Computed values

gallium zinc oxide (amorphous, 2 Ga per 1 Zn), O atom (bonded to 2 Ga and 1 Zn at 1.83 to 1.95 Å) (the lower in coupling of 2 such), defect-free, quenched sample 5; LAK on r2SCAN geometries (remark: such values missed their lab check; a learned potential made the glass); ¹⁷O quadrupolar coupling constant C_Q: -4.11 MHz
a-In–Ga–Zn–O with cation ratio In:Ga:Zn = 1:4:1, O atom (bonded to 1 In, 1 Ga and 1 Zn; 3.39 Å from the defect) at an O vacancy (charge +2; the missing O was bonded to 3 Ga; nearest metals Ga at 1.7 Å, Ga at 2.3 Å, Ga at 2.3 Å, Ga at 3.4 Å and Ga at 3.6 Å); r²SCAN (remark: such values missed their lab check; a learned potential made the glass); ¹⁷O quadrupolar coupling constant C_Q: 4.92 MHz; EFG tensor asymmetry: 0.56
a-In–Ga–Zn–O with cation ratio In:Ga:Zn = 10:1:1, O atom (bonded to 4 In; 3.34 Å from the defect) at an O vacancy holding one H (charge -1; as H on metal; the missing O was bonded to 3 In and 1 Zn; nearest metals In at 2.1 Å, In at 2.1 Å, Zn at 2.2 Å, In at 2.6 Å and Zn at 3.7 Å); LAK on r2SCAN geometries (remark: such values missed their lab check; a learned potential made the glass; it may ionize in a larger cell; metals trap two of the electrons, and in HSE06 such forms are almost never as stable as charge +1; the sign means little, as η is near 1); ¹⁷O quadrupolar coupling constant C_Q: 2.40 MHz
gallium zinc oxide (amorphous, 1 Ga per 1 Zn), O atom (bonded to 1 Ga and 3 Zn; 2.84 Å from the defect) at interstitial H (charge -1; as H on metal; nearest metals Ga at 1.6 Å, Zn at 2.1 Å, Ga at 2.9 Å, Zn at 3.0 Å and Zn at 3.3 Å); HSE06 on r2SCAN geometries (remark: such values missed their lab check; a learned potential made the glass; usually not the lowest form at this charge); ¹⁷O quadrupolar coupling constant C_Q: 2.49 MHz
a-In–Ga–Zn–O with cation ratio In:Ga:Zn = 1:1:2, O atom (bonded to 1 Ga and 3 Zn at 1.87 to 2.06 Å), defect-free, quenched sample 7; LAK on r2SCAN geometries (remark: such values missed their lab check; a learned potential made the glass); ¹⁷O quadrupolar coupling constant C_Q: -2.82 MHz
amorphous In-Ga-Zn oxide (In:Ga:Zn = 2:3:1), O atom (bonded to 2 In and 1 Ga; 2.46 Å from the defect) at interstitial H (charge +1; as a hydroxyl; nearest metals Ga at 2.4 Å, Ga at 2.5 Å, Ga at 3.2 Å, Ga at 3.2 Å and In at 3.5 Å); LAK on r2SCAN geometries (remark: such values missed their lab check; a learned potential made the glass; includes a lasting rearrangement of the glass); ¹⁷O quadrupolar coupling constant C_Q: 3.93 MHz
amorphous In-Ga-Zn oxide (In:Ga:Zn = 3:2:1), O atom (bonded to 2 In and 1 Ga; 1.54 Å from the defect) at interstitial H (charge -1; as a hydroxyl; nearest metals Ga at 2.4 Å, Ga at 2.5 Å, Zn at 2.5 Å, In at 2.7 Å and In at 2.7 Å); HSE06 on r2SCAN geometries (remark: such values missed their lab check; a learned potential made the glass; it may ionize in a larger cell; metals trap two of the electrons, and in HSE06 such forms are almost never as stable as charge +1); ¹⁷O quadrupolar coupling constant C_Q: 4.19 MHz
gallium zinc oxide (amorphous, 1 Ga per 2 Zn), O atom (bonded to 4 Zn; 3.31 Å from the defect) at interstitial H (charge -1; as a hydroxyl; nearest metals Zn at 2.4 Å, Zn at 2.6 Å, Zn at 2.6 Å, Zn at 2.6 Å and Zn at 2.7 Å); r²SCAN (remark: such values missed their lab check; a learned potential made the glass; metals trap two of the electrons, and in HSE06 such forms are almost never as stable as charge +1; includes a lasting rearrangement of the glass); ¹⁷O quadrupolar coupling constant C_Q: 1.65 MHz; EFG tensor asymmetry: 0.33